At the r2SCAN+rVV10 level, La3ScSe4 (Cmmm, orthorhombic) shows an ε_2 at 0.5 eV excluding the intraband (Drude) term of 20, an ε_2 at 0.75 eV excluding the intraband (Drude) term of 5.9, an ε_2 at 1 eV excluding the intraband (Drude) term of 3.4, an ε_2 at 1.25 eV excluding the intraband (Drude) term of 3.0, an ε_2 at 1.5 eV excluding the intraband (Drude) term of 2.6 and an ε_2 at 2 eV excluding the intraband (Drude) term of 2.1.
According to r2SCAN, Ag3Au3Sn2 (C2/m, monoclinic) has an ε_2 at 3 eV excluding the intraband (Drude) term of 9.5 and an ε_2 at 5 eV excluding the intraband (Drude) term of 4.2.
According to r2SCAN, HfZrPd4In2 (P-6m2, hexagonal) has an ε_2 at 0.5 eV excluding the intraband (Drude) term of 34, an ε_2 at 0.75 eV excluding the intraband (Drude) term of 36, an ε_2 at 1 eV excluding the intraband (Drude) term of 20, an ε_2 at 1.25 eV excluding the intraband (Drude) term of 14, an ε_2 at 1.5 eV excluding the intraband (Drude) term of 8.1 and an ε_2 at 2 eV excluding the intraband (Drude) term of 9.9.
At the r2SCAN level, Sc2AgZn3 (Pmm2, orthorhombic) shows an ε_2 at 3 eV excluding the intraband (Drude) term of 7.6 and an ε_2 at 5 eV excluding the intraband (Drude) term of 9.7.